First-principles data

[DFT (r2SCAN)] diamond-cubic germanium, Ga–As defect pair (Ga_Ge–As_Ge), at the measured lattice, charge 0, atom: As with 3 Ge at 2.48 Å and 1 Ga at 2.50 Å, part of the defect: net Bader charge on As in the ground state = -0.48 e
[r²SCAN on r²SCAN+rVV10 geometries] GaAs(100)-(2×2), ending in As dimers with one H each, surface As atom (bonded to 2 Ga and As; level with the surface's top heavy atom; one of 4 alike): net Bader charge of the arsenic atom in the ground state = -0.35 e, final-state Bader charge of As, including the core-hole charge = -0.48 e
[r²SCAN on r²SCAN+rVV10 geometries] pristine surface of amorphous InGaZnO4, As atom (bonded to 3 H, and to Zn of the surface) of intact adsorbed AsH3, θ = 0.86 nm⁻² (remark: one small patch, and a learned potential made the glass): net Bader charge of the arsenic atom in the ground state = 0.73 e, final-state Bader charge of As, including the core-hole charge = 0.50 e, Bader electron gain ΔN of the adsorbate in response to core ionization (overestimates the transferred charge) = 0.27
[r²SCAN (VASP)] InP (indium monophosphide) (F-43m), As solute atom at an In lattice site, coherent TB on (111),, rotational twin, charge state 0: QTAIM charge of As in the site adjacent to the fault plane = 0.4 e, d_min(As–P) at the site closest to the fault plane = 2.544 Å, off-center displacement of As at the site closest to the fault plane = 0.00 Å, Q_Bader(As), far from the fault = 0.4 e, shortest As–P bond length far from the fault = 2.549 Å, off-center displacement of As far from the fault = 0.00 Å
[DFT (r2SCAN)] Rh (elemental rhodium) (Fm-3m), brittle cleavage along a (111) sheet of As solutes occupying Rh lattice sites, Γ_As = 4.0 nm⁻² (1 per 4 primitive 2D cells), cell charge q = 0, cut between atomic planes spaced by 2.19 Å, post-cleavage state with As on the geometry-optimized surface: partial charge on arsenic from Bader analysis = 0.11 e, shortest arsenic-rhodium distance = 2.486 Å, As height above the topmost host atom = 0.02 Å
[r²SCAN (VASP)] GaP (gallium monophosphide) (F-43m), arsenic on a phosphorus site at an antiphase domain boundary lying on (110), translated along the interface relative to the ideal geometry, total charge 0: QTAIM charge of As in the site adjacent to the fault plane = -0.4 e, d_min(As–P) at the site closest to the fault plane = 2.319 Å, off-center displacement of As at the site closest to the fault plane = 0.03 Å, Q_Bader(As), far from the fault = -0.7 e, shortest As–Ga bond length far from the fault = 2.426 Å, off-center displacement of As far from the fault = 0.00 Å
[DFT (r2SCAN)] Al (aluminium) (Fm-3m), brittle cleavage along a (111) sheet of As solutes occupying Al lattice sites, Γ_As = 3.63 nm⁻² (1 per 4 primitive 2D cells), cell charge q = 0, cut between atomic planes spaced by 2.30 Å, post-cleavage state with As on the geometry-optimized surface: partial charge on arsenic from Bader analysis = -1.81 e, shortest arsenic-aluminum distance = 2.488 Å, As height above the topmost host atom = 0.53 Å
[DFT (r2SCAN)] CuAu-I ordered InGaAs2, H at an interstitial site, (001) layers occupied alternately by In and Ga (in practice a mostly random solid solution), charge q = +1: net Bader charge of one arsenic atom located 1.5 Å from the centre of the defect = -0.26 e, net Bader charge of one gallium atom located 2.0 Å from the centre of the defect = 0.66 e, net Bader charge of one gallium atom located 3.1 Å from the centre of the defect = 0.68 e, q_Bader(As) averaged over 2 atoms 3.2 Å from the defect center = -0.68 e, net Bader charge of one indium atom located 3.3 Å from the centre of the defect = 0.70 e, net Bader charge of one indium atom located 3.4 Å from the centre of the defect = 0.70 e
[DFT (r2SCAN)] wurtzite AlN (P63mc), As on N's site, charge 0, atom: As with 4 Al at 2.23 to 2.27 Å, part of the defect: net Bader charge on As in the ground state = -2.20 e
[DFT (r2SCAN)] zincblende aluminium arsenide, C on the As site, charge -1, atom: As with 4 Al at 2.45 to 2.53 Å, 3.9 Å from the defect: net Bader charge on As in the ground state = -1.98 e, defect-induced change in the Bader charge on arsenic = 0.01 e
[r²SCAN on r²SCAN+rVV10 geometries] bare RuAl(110), As atom (bonded to 3 H, and to Ru of the surface) of intact adsorbed AsH3, coverage 1.00 per nm² (remark: at best metastable, as a reacted form is lower): net Bader charge of the arsenic atom in the ground state = 0.79 e, final-state Bader charge of As, including the core-hole charge = 0.47 e, Bader electron gain ΔN of the adsorbate in response to core ionization (overestimates the transferred charge) = 0.74
[DFT (r2SCAN)] GaN (gallium mononitride) (P63mc), Ga-site As at an IDB* on the (10-10) plane, in the q = 0 charge state: QTAIM charge of As in the site adjacent to the fault plane = 1.32 e, d_min(As–X) at the site nearest the fault plane, X = any neighboring atom = 1.912 Å, Q_Bader(As), far from the fault = 1.34 e, shortest interatomic distance to As at a site far from the fault = 1.935 Å, relaxation volume far from the fault = 6.0 Å³